First-principles data

| Crystal | System | Functional | Remark | Result |
|---|---|---|---|---|
| reaction BH3* + F* → BH2* + HF* on the Ir(211) surface | - | harmonic transition-state theory on RPBE//rev-vdW-DF2 | an earlier saddle may be higher | log10 k_fwd (s⁻¹ per site, unit coverages) at 200 °C 7.9; log10 k_fwd (s⁻¹ per site, unit coverages) at 300 °C 8.9; log10 k_fwd (s⁻¹ per site, unit coverages) at 400 °C 9.6; log10 of the reverse rate constant in s⁻¹ at 300 °C, per site at unit coverages 7.2 |
| the reaction Ru(chd)* → Ru* + chd* on Al-terminated RuAl(100) precovered with 9.3 Al per nm² | 1.07 nm² cell, chd: 1,3-cyclohexadiene | harmonic transition-state theory on rev-vdW-DF2 | this method missed its lab check on clean surfaces' barriers; only an estimate, as no saddle converged | lg(k_fwd/s⁻¹) at 200 °C -7.4; lg(k_fwd/s⁻¹) at 300 °C -3.7; lg(k_fwd/s⁻¹) at 400 °C -1.1; log10 of the reverse rate constant in s⁻¹ at 300 °C, per site at unit coverages 3.1 |
| elementary step SiI2CH3* + * → SiICH3* + I* on Cu(111) | - | harmonic transition-state theory on RPBE//rev-vdW-DF2 | the saddle is mainly another motion than the bond's breaking; further bonds break past the saddle | lg(k_fwd/s⁻¹) at 200 °C 8.3; lg(k_fwd/s⁻¹) at 300 °C 9.4; lg(k_fwd/s⁻¹) at 400 °C 9.9; log10 of the reverse rate constant in s⁻¹ at 300 °C, per site at unit coverages 13.1 |
| TiSi2(131) surface step SiH2Cl(ad) → SiH2(ad) + Cl(ad) (Strukturbericht C54, Si/Ti-terminated, cell edges a < b < c) | - | harmonic transition-state theory on r²SCAN+rVV10//rev-vdW-DF2 | the same calculation in rev-vdW-DF2 missed its lab check on barriers | lg(k_fwd/s⁻¹) at 200 °C 10.0; lg(k_fwd/s⁻¹) at 300 °C 10.6; lg(k_fwd/s⁻¹) at 400 °C 10.9; log10 of the reverse rate constant in s⁻¹ at 300 °C, per site at unit coverages 1.8 |
| the reaction Mo(N(CH3)2)* → Mo(CH3NCH2)* + H* on Mo(110) | - | harmonic transition-state theory on RPBE//rev-vdW-DF2 | - | lg(k_fwd/s⁻¹) at 200 °C 5.1; lg(k_fwd/s⁻¹) at 300 °C 6.4; lg(k_fwd/s⁻¹) at 400 °C 7.4; log10 of the reverse rate constant in s⁻¹ at 300 °C, per site at unit coverages 0.9 |
| decomposition of chemisorbed or physisorbed Ti(NH2)Br4 to surface-bound Ti(NH)Br4 and H on N/Ti-terminated TiN(100) | - | harmonic transition-state theory on optB88-vdW//rev-vdW-DF2 | the same calculation in rev-vdW-DF2 missed its lab check on barriers | lg(k_fwd/s⁻¹) at 200 °C 0.2; lg(k_fwd/s⁻¹) at 300 °C 2.4; lg(k_fwd/s⁻¹) at 400 °C 3.9; log10 of the reverse rate constant in s⁻¹ at 300 °C, per site at unit coverages 6.9 |
| reaction CoCp(CO)* → Co(CO)* + (Cp)* on Co(0001) | - | harmonic transition-state theory on RPBE//rev-vdW-DF2 | the saddle has no imaginary mode on a rigid slab; the barrier may be far too high, as the path may not begin at the reactant's lowest pose | lg(k_fwd/s⁻¹) at 200 °C 0.1; lg(k_fwd/s⁻¹) at 300 °C 2.4; lg(k_fwd/s⁻¹) at 400 °C 4.0; log10 of the reverse rate constant in s⁻¹ at 300 °C, per site at unit coverages 9.7 |
| the reaction Al(CH3)2ClF* → Al(CH3)2Cl* + F* on Al-terminated Al3Ti(110) | - | harmonic transition-state theory on rev-vdW-DF2 | this method missed its lab check on barriers | lg(k_fwd/s⁻¹) at 200 °C 2.0; lg(k_fwd/s⁻¹) at 300 °C 4.0; lg(k_fwd/s⁻¹) at 400 °C 5.3 |
| process Mo(NH2)F6(a) → Mo(HF)(NH)F5(a) on a β-Mo2N(001) slab terminated by Mo/N | - | harmonic transition-state theory on r²SCAN+rVV10//rev-vdW-DF2 | the same calculation in rev-vdW-DF2 missed its lab check on barriers; may include the slab's own magnetism; only an estimate, as no saddle converged | lg(k_fwd/s⁻¹) at 200 °C 0.3; lg(k_fwd/s⁻¹) at 300 °C 2.5; lg(k_fwd/s⁻¹) at 400 °C 4.0 |
| reaction Al(EtCp)Cl* → AlCl* + (EtCp)* on Al/Ni-terminated NiAl(110) | - | harmonic transition-state theory on RPBE//rev-vdW-DF2 | the saddle has no imaginary mode on a rigid slab | lg(k_fwd/s⁻¹) at 200 °C 5.1; lg(k_fwd/s⁻¹) at 300 °C 6.4; lg(k_fwd/s⁻¹) at 400 °C 7.2; log10 of the reverse rate constant in s⁻¹ at 300 °C, per site at unit coverages 11.1 |
| the reaction Rh(CH3C(O)CHC(CH2)O)* → Rh* + CH3C(O)CHC(CH2)O* on Si-terminated MnP-type RhSi(011) (axes b < a < c) | - | harmonic transition-state theory on r²SCAN+rVV10//rev-vdW-DF2 | the same calculation in rev-vdW-DF2 missed its lab check on barriers | lg(k_fwd/s⁻¹) at 200 °C 0.2; lg(k_fwd/s⁻¹) at 300 °C 2.4; lg(k_fwd/s⁻¹) at 400 °C 3.9; log10 of the reverse rate constant in s⁻¹ at 300 °C, per site at unit coverages 3.1 |
| elementary step AlH2* + * → AlH* + H* on Rh(111) | - | harmonic transition-state theory on rev-vdW-DF2 | this method missed its lab check on barriers; a bond is so stretched that an adsorbate may be little more than its pieces | lg(k_fwd/s⁻¹) at 200 °C 13.0; lg(k_fwd/s⁻¹) at 300 °C 13.1; lg(k_fwd/s⁻¹) at 400 °C 13.1 |
| formation of Ti(CH3)* and CH4* from Ti(CH3)2* and H* on the silicon-terminated TiSi(210) surface (indexed with b < c < a) | - | harmonic transition-state theory on r²SCAN+rVV10//rev-vdW-DF2 | the same calculation in rev-vdW-DF2 missed its lab check on barriers; the saddle is only one stage's, and another may be higher; a lower minimum lies just before the saddle; DFT didn't follow the whole path | log10 k_fwd (s⁻¹ per site, unit coverages) at 200 °C 4.8; log10 k_fwd (s⁻¹ per site, unit coverages) at 300 °C 6.2; log10 k_fwd (s⁻¹ per site, unit coverages) at 400 °C 7.3 |
| reaction Ru(hfac)2(CO)2* + O* → Ru(CF3C(O)CC(CF3)O)(hfac)(CO)2* + OH* on Ru(0001) | hfac: hexafluoroacetylacetonate | harmonic transition-state theory on optB88-vdW//rev-vdW-DF2 | the same calculation in rev-vdW-DF2 missed its lab check on barriers | log10 k_fwd (s⁻¹ per site, unit coverages) at 200 °C -10.8; log10 k_fwd (s⁻¹ per site, unit coverages) at 300 °C -6.5; log10 k_fwd (s⁻¹ per site, unit coverages) at 400 °C -3.4; log10 of the reverse rate constant in s⁻¹ at 300 °C, per site at unit coverages -9.2 |
| reaction Cu(CH3)* + H* → Cu* + CH4* on Al-terminated θ-CuAl2(001) | - | harmonic transition-state theory on optB88-vdW//rev-vdW-DF2 | the same calculation in rev-vdW-DF2 missed its lab check on barriers; the saddle is only one stage's, and another may be higher; a lower minimum lies just before the saddle; DFT didn't follow the whole path | log10 k_fwd (s⁻¹ per site, unit coverages) at 200 °C 3.6; log10 k_fwd (s⁻¹ per site, unit coverages) at 300 °C 5.2; log10 k_fwd (s⁻¹ per site, unit coverages) at 400 °C 6.3 |
| the reaction Ni(tmeda)Cl2* + SiH3* → Ni(tmeda)Cl* + SiH3Cl* on Si-terminated NiSi2(111) | tmeda: tetramethylethylenediamine | harmonic transition-state theory on rev-vdW-DF2 | this method missed its lab check on barriers; the path may rise further; only an estimate, as no saddle converged; further bonds break past the saddle | log10 k_fwd (s⁻¹ per site, unit coverages) at 200 °C 1.7; log10 k_fwd (s⁻¹ per site, unit coverages) at 300 °C 3.4; log10 k_fwd (s⁻¹ per site, unit coverages) at 400 °C 4.6; log10 of the reverse rate constant in s⁻¹ at 300 °C, per site at unit coverages -4.3 |
| Cl loss from MoO2Cl* to give MoO2* and Cl* on the Si-terminated (10-11) facet of hexagonal-phase MoSi2 | - | harmonic transition-state theory on optB88-vdW//rev-vdW-DF2 | the same calculation in rev-vdW-DF2 missed its lab check on barriers | lg(k_fwd/s⁻¹) at 200 °C 5.8; lg(k_fwd/s⁻¹) at 300 °C 6.9; lg(k_fwd/s⁻¹) at 400 °C 7.7; log10 of the reverse rate constant in s⁻¹ at 300 °C, per site at unit coverages 6.4 |
| bond scission in COH* to give OH* and a carbon adatom on the Si-terminated PtSi(011) facet (axes ordered b < a < c) | - | harmonic transition-state theory on r²SCAN+rVV10//rev-vdW-DF2 | the same calculation in rev-vdW-DF2 missed its lab check on barriers; the surface itself rearranges | lg(k_fwd/s⁻¹) at 200 °C -2.9; lg(k_fwd/s⁻¹) at 300 °C -0.2; lg(k_fwd/s⁻¹) at 400 °C 1.8 |
| the reaction SiFI* → SiF* + I* on Ni/Si-terminated NiSi(111) | - | harmonic transition-state theory on rev-vdW-DF2 | this method missed its lab check on barriers; the surface itself rearranges; an adsorbate has partly split; the saddle has no imaginary mode on a rigid slab; the saddle is mainly another motion than the bond's breaking | lg(k_fwd/s⁻¹) at 200 °C 11.1; lg(k_fwd/s⁻¹) at 300 °C 11.3; lg(k_fwd/s⁻¹) at 400 °C 11.4 |
| decomposition of chemisorbed or physisorbed CHNH to surface-bound HCN and H on Al/Co-terminated CoAl(110) | - | harmonic transition-state theory on optB88-vdW//rev-vdW-DF2 | the same calculation in rev-vdW-DF2 missed its lab check on barriers | lg(k_fwd/s⁻¹) at 200 °C 0.7; lg(k_fwd/s⁻¹) at 300 °C 3.0; lg(k_fwd/s⁻¹) at 400 °C 4.5; log10 of the reverse rate constant in s⁻¹ at 300 °C, per site at unit coverages -2.2 |
| reaction SiF2N(CH3)2* → SiFN(CH3)2* + F* on Ru/Si-terminated CsCl-type RuSi(110) | - | harmonic transition-state theory on r²SCAN+rVV10//rev-vdW-DF2 | the same calculation in rev-vdW-DF2 missed its lab check on barriers | lg(k_fwd/s⁻¹) at 200 °C 2.2; lg(k_fwd/s⁻¹) at 300 °C 4.3; lg(k_fwd/s⁻¹) at 400 °C 5.7; log10 of the reverse rate constant in s⁻¹ at 300 °C, per site at unit coverages 12.1 |
| SiF2I(ads) → SiFI(ads) + F(ads) on Ni-terminated δ-Ni2Si(100) (axes b < a < c) | - | harmonic transition-state theory on optB88-vdW//rev-vdW-DF2 | the same calculation in rev-vdW-DF2 missed its lab check on barriers; a bond is so stretched that an adsorbate may be little more than its pieces | lg(k_fwd/s⁻¹) at 200 °C 0.4; lg(k_fwd/s⁻¹) at 300 °C 2.6; lg(k_fwd/s⁻¹) at 400 °C 4.1 |
| H atom transfer from adsorbed SiHI to the Si-terminated CoSi2(111) surface, leaving SiI* | - | harmonic transition-state theory on rev-vdW-DF2 | this method missed its lab check on barriers | lg(k_fwd/s⁻¹) at 200 °C 6.0; lg(k_fwd/s⁻¹) at 300 °C 7.3; lg(k_fwd/s⁻¹) at 400 °C 8.2; log10 of the reverse rate constant in s⁻¹ at 300 °C, per site at unit coverages 6.1 |
| Al(CH3CH(CH3)O)Cl2(ad) → AlCl2(ad) + CH3CH(CH3)O(ad) on γ-TiAl(110) (Al termination) | - | harmonic transition-state theory on rev-vdW-DF2 | this method missed its lab check on barriers | lg(k_fwd/s⁻¹) at 200 °C 4.4; lg(k_fwd/s⁻¹) at 300 °C 6.0; lg(k_fwd/s⁻¹) at 400 °C 7.0; log10 of the reverse rate constant in s⁻¹ at 300 °C, per site at unit coverages 8.9; log10 of the reactive sticking coefficient at 300 °C 0.0 |
| the reaction AlCl3* + ScI3* → AlCl3I* + ScI2* on Al/Sc-terminated Al3Sc(111) | - | harmonic transition-state theory on optB88-vdW//rev-vdW-DF2 | the same calculation in rev-vdW-DF2 missed its lab check on barriers; only an estimate, as no saddle converged; further bonds break past the saddle | log10 k_fwd (s⁻¹ per site, unit coverages) at 200 °C -1.0; log10 k_fwd (s⁻¹ per site, unit coverages) at 300 °C 1.5; log10 k_fwd (s⁻¹ per site, unit coverages) at 400 °C 3.2; log10 of the reverse rate constant in s⁻¹ at 300 °C, per site at unit coverages 13.1 |
| reaction WHCl5* + H* → WCl5* + H2* on the W(110) surface | - | harmonic transition-state theory on optB88-vdW//rev-vdW-DF2 | the same calculation in rev-vdW-DF2 missed its lab check on barriers; a pose with a barely broken bond is lower; only an estimate, as no saddle converged | log10 k_fwd (s⁻¹ per site, unit coverages) at 200 °C -5.1; log10 k_fwd (s⁻¹ per site, unit coverages) at 300 °C -2.1; log10 k_fwd (s⁻¹ per site, unit coverages) at 400 °C 0.1 |